First-principles data

With r2SCAN+rVV10, we obtain for Ba2InN (space group Cmcm, #63) an imaginary part of the interband dielectric function at 3 eV of 7.7 and an imaginary part of the interband dielectric function at 5 eV of 2.9.
With r2SCAN+U, we obtain for CeNiNpO6 (space group P-31c) a heat of formation of -2.86 eV atom⁻¹.
Calculations on FeCo4 (space group I4/mmm) with r2SCAN yield a λ_dip (reflectance) of 620 nm and a reflectance at the dip of 48 %.
Calculations on C12H24Cl2N4NiO18Sr2 (space group P-1, #2) with r2SCAN+U+rVV10 yield a site-resolved magnetic moment (Ni) of 1.70 μB.
Calculations on BaCa5Mg4 (space group P4/mmm) with r2SCAN yield a volume of 35.7 Å³ per atom.
With r2SCAN, we obtain for Y2Pd5Ga (space group I4mm, #107) a shortest Pd–Ga bond length of 2.52 angstrom, a nearest-neighbour Pd–Pd distance of 2.80 angstrom and a shortest Y–Pd bond length of 2.90 angstrom.
Calculations on Ti3GeN (space group Cmcm) with r2SCAN yield a mean imaginary part of the interband dielectric function from 800 to 2500 nm of 33.
Calculations on KCoBr4 (space group Fddd, #70) with r2SCAN+U+rVV10 yield a volume of 35.0 Å³ per atom.
Calculations on ScRhIr2B (space group P4/mmm, #123) with r2SCAN yield an elastic tensor component C11 of 498 GPa, an elastic tensor component C12 of 131 GPa, an elastic tensor component C13 of 121 GPa, an elastic tensor component C33 of 444 GPa, an elastic tensor component C44 of 89.1 GPa and an elastic tensor component C66 of 107 GPa.
Calculations on Ni(O2)F (space group C2221) with r2SCAN+U yield a ρλ along the worst axis of 73.7 ×10⁻¹⁶ Ω m² and a spin polarisation of the current of 100 %.
Calculations on Y2Rh5ZnGe2 (space group P4/mbm) with r2SCAN yield a mean Bader basin volume V_Bader of Y of 14.0 Å3, a mean Bader basin volume V_Bader of Rh of 19.3 Å3, a mean Bader basin volume V_Bader of Zn of 13.8 Å3 and a mean Bader basin volume V_Bader of Ge of 13.3 Å3.
Calculations on AgGa (space group Pnma, #62) with r2SCAN yield a colour parameter L* of 88, a CIE 1976 a* coordinate of 1, a b* of -2 and a CIELAB chroma C* of 2.